Calculated properties

When LiNbRhTl (space group F-43m, cubic) is calculated with BLYP, the direction-averaged hole mass m_h (harmonic mean) is 0.304 mₑ, the isotropic shear modulus μ (Hill approximation) is 37.83 GPa, the polycrystalline Young's modulus (Hill) is 102.4 GPa, the C11 is 148.5 GPa and the C12 is 99.99 GPa.
When Cu6F8Sr (space group R-3, rhombohedral) (under biaxial strain of +2.25% in the (0001) plane, other dimensions fixed) is calculated with r²SCAN (remark: doubtful), the direction-averaged hole mass m_h (harmonic mean) is 5.235 mₑ.
When HfLa2MgO6 (space group R-3, rhombohedral) is calculated with TM, the direction-averaged hole mass m_h (harmonic mean) is 1.077 mₑ.
We ran r²SCAN+D3(BJ) on C4HN5 (space group P21/c, monoclinic) (+0.8% isotropic strain within the (010) plane) and found that its direction-averaged hole mass m_h (harmonic mean) is 5.614 mₑ.
We ran rev-vdW-DF2 on In7GaSe4S4 (space group P3m1) (+0.75% uniaxial strain along [0001]) and found that its direction-averaged hole mass m_h (harmonic mean) is 0.208 mₑ, its strain energy E_s is 0.113 meV/atom and its stress along the uniaxial loading direction (positive for tension) is 0.231 GPa.
We ran GGA-PBEsol on W2Mo2SSe7 (space group P3m1) (+1.5% biaxial strain in the (0001) plane, other dimensions held) (remark: doubtful: the gap is so narrow that the bands may be inverted) and found that its direction-averaged hole mass m_h (harmonic mean) is 1.006 mₑ.
We ran HSE on AgF6KZn2 (space group P4/mmm, tetragonal) (remark: doubtful) and found that its direction-averaged hole mass m_h (harmonic mean) is 1.177 mₑ.
We ran vdW-DF2 on C10H18Br2N4S2Sn (space group P-1, triclinic) (under uniaxial strain of +2.4% in the [010] direction) (remark: doubtful: the cells may differ in a second way, such as a distortion that only some of them made, so their differences needn't come from the stated change) and found that its direction-averaged hole mass m_h (harmonic mean) is 4.478 mₑ.